Calculated properties

* Y2Co(SO4)2(TeO3)2 (P-1): r2SCAN+U volume per atom 13.6 Å^3/atom
* Mg8In5Ga (I-4): DFT (r2SCAN) volume per atom 23.3 Å^3/atom
* ScMg2Au (F-43m): DFT (r2SCAN) volume per atom 19.1 Å^3/atom
* Ba2Mg4InGa3 (P-4m2): DFT (r2SCAN) volume per atom 26.9 Å^3/atom
* Fr2CuScCl6 (Fm-3m): r2SCAN+rVV10 volume per atom 26.3 Å^3/atom
* Zr3NbZn2 (P4/mmm): DFT (r2SCAN) volume per atom 19.1 Å^3/atom
* Ca6Mg5Al (Immm): DFT (r2SCAN) volume per atom 30.2 Å^3/atom
* Sc6RhCu5 (Cmmm): DFT (r2SCAN) volume per atom 16.9 Å^3/atom